Computed values

Within DFT (PBEsol), zincite (ZnO) (-0.8% (0001) biaxial strain) is found to have a wavenumber of the lowest-lying optical phonon at the Brillouin zone centre (negative if imaginary) of 86.44 cm-1. Within PET-OMAD-S+D3(BJ) (machine-learned potential), CdRbCl3 (space group P63mc) is found to have a wavenumber of the lowest-lying optical phonon at the Brillouin zone centre (negative if imaginary) of 14.36 cm-1. Within DFT (PBEsol), CdCsF3 (space group Pm-3m) (lattice fixed to that of CsMgF3) is found to have a wavenumber of the lowest-lying optical phonon at the Brillouin zone centre (negative if imaginary) of 31.89 cm-1, a relative permittivity εr (electronic contribution, averaged over directions) of 2.898, a directionally averaged long-wavelength refractive index of 1.702 and a double refraction (ne − no) of 0.000. Within SevenNet-l3i5 (machine-learned potential), Hg3Cd2MgSe6 (space group P3m1) is found to have a wavenumber of the lowest-lying optical phonon at the Brillouin zone centre (negative if imaginary) of 17.12 cm-1. Al9MoTaTi (space group Fmm2) was studied in PET-OMat-S (machine-learned potential), where its wavenumber of the lowest-lying optical phonon at the Brillouin zone centre (negative if imaginary) equals 98.44 cm-1. Within PET-OMAD-S (machine-learned potential), 3C-GaP (+2% equibiaxial strain in (110), other strain components zero) is found to have a wavenumber of the lowest-lying optical phonon at the Brillouin zone centre (negative if imaginary) of 326.2 cm-1. Al4GaSb5 (space group Imm2) (+1.5% (100) biaxial strain) was studied in DFT (PBEsol), where its wavenumber of the lowest-lying optical phonon at the Brillouin zone centre (negative if imaginary) equals 48.51 cm-1. Within MACE-MPA-0 (machine-learned potential), Al3P2As (space group P3m1) is found to have a wavenumber of the lowest-lying optical phonon at the Brillouin zone centre (negative if imaginary) of 83.53 cm-1.